Simulation summary

DFT-r2SCAN predicts that the (100) surface of HfSn3O8 [P2/m] has an E_surf of 1.48 J/m^2.
r²SCAN+rVV10 gives a (111)-oriented surface of calcium cobalt oxide CaCo2O4 [No. 62] (spin polarization neglected) an E_surf of 2.41 J/m^2.
DFT-r2SCAN predicts that a (111)-oriented surface of sodium silver oxide Na4Ag2O [No. 129] has an E_surf of 0.34 J/m^2.
r²SCAN+rVV10 gives the (311) surface of BiS2 [C2/m] an E_surf of 0.49 J/m^2.
DFT-r2SCAN gives the (11-1) surface of Zn2Ge2AsP3 [C2] an E_surf of 0.83 J/m^2.
DFT-r2SCAN gives a (02-21)-oriented surface of iridium aluminum silicide IrAlSi6 [No. 148] (remark: perhaps lowered by a distortion) an E_surf of 0.83 J/m^2.
DFT-r2SCAN gives the (100) surface of Li3MgGeP3 [Cm] (remark: may be polar) an E_surf of 0.60 J/m^2.
DFT-r2SCAN gives a (103)-oriented surface of vanadium molybdenum hydride V2MoH [No. 119] an E_surf of 2.41 J/m^2.
DFT-r2SCAN gives a (021)-oriented surface of cobalt nickel boride Co2NiB [No. 62] an E_surf of 2.63 J/m^2.
DFT-r2SCAN gives the ordered Ba1.5Sr0.5ScTaO6 (111) surface [No. 11] an E_surf of 1.32 J/m^2.
r²SCAN+U gives the (130) surface of CsFeF6 [Cmmm] an E_surf of 0.14 J/m^2.
DFT-r2SCAN predicts that the (100) surface of calcium-ferrite-type CaGa2O4 [Pnma] has an E_surf of 1.30 J/m^2.